DFT results

tetragonal scheelite BiVO₄
functional: r²SCAN
bulk modulus: 138 GPa
measured: BiVO4 (C2/c): bulk modulus 150 GPa

Ba₁₀CuB₅N₁₂ [P4₂/m, tetragonal]
functional: r²SCAN
formation energy: -1.06 eV/atom